Calculated properties

[HSE06 hybrid DFT] TlAuS2 in P4/mbm: calculated direct band gap = 1.28 eV